## monoclinic Zn4Be2S3Se3 in Cm
DFT-PBEsol results
average distance from S to its 4 nearest neighbors: 2.250 angstrom

## Cd2TeS in Cm
DFT-PBEsol results
average distance from S to its 4 nearest neighbors: 2.543 angstrom
average distance from Te to its 4 nearest neighbors: 2.802 angstrom

## monoclinic Zn4Hg4Se3STe4 in Pm
DFT-PBE results
average distance from S to its 4 nearest neighbors: 2.499 angstrom
average distance from Se to its 4 nearest neighbors: 2.616 angstrom

## monoclinic Zn2HgCdSe3S in Pm
DFT-PBEsol results
average distance from S to its 4 nearest neighbors: 2.439 angstrom
average distance from Se to its 4 nearest neighbors: 2.546 angstrom

## monoclinic NaH3SO5 in Cc
DFT-r2SCAN results
average distance from S to its 4 nearest neighbors: 1.490 angstrom

## orthorhombic GeSc2SeS3 in Imm2
DFT-PBE results
average distance from S to its 4 nearest neighbors: 2.665 angstrom

## orthorhombic Zn3CdS2O2 in Amm2
DFT-PBEsol results
average distance from S to its 4 nearest neighbors: 2.362 angstrom

## monoclinic Li2SO4
DFT-r2SCAN results
average distance from S to its 4 nearest neighbors: 1.480 angstrom